First-principles data

- C2H4(a) → 2 CH2(a) over Co(0001): optB88-vdW//rev-vdW-DF2 (remark: the same calculation in rev-vdW-DF2 missed its lab check) activation barrier relative to the adsorbed reactant 1.00 eV, transition-state energy relative to the gas-phase reactant -0.04 eV